Computed values

| formula | system | functional | remark | Arrhenius activation energy of the reaction from the adsorbed state (250 °C) [eV] | log10 of the rate constant of the reaction from the adsorbed state in s⁻¹ (250 °C) | log10 of the reverse rate constant in s⁻¹ (250 °C) | log10 of the reaction probability per collision (250 °C) |
|---|---|---|---|---|---|---|---|
| methylated amorphous SiO2 with 2.8 Si-CH3/nm² and 1.4 OH/nm² (model of SiOCH) | reaction [C4H10O3Si]H* + Ru(EtCp)2 → [C4H10O3Si]Ru(EtCp)* + EtCpH (Ru(EtCp)2 = bis(ethylcyclopentadienyl)ruthenium) at a full inhibitor layer of butyltrihydroxysilane (bound by Si(nBu)(OH)3 → SiC4H11O3* + H*; 2.8 per nm²), less one molecule per cell,, surface cell area 1.45 nm², p = 10 Pa | transition-state theory on HSE06-D3(BJ)//r²SCAN+rVV10 | not checked against measurements; an unconfirmed saddle; one patch of a glass that a learned potential made; the slab may have a lower form; with estimated vibrations | 2.01 | -6.4 | 9.6 | -16.9 |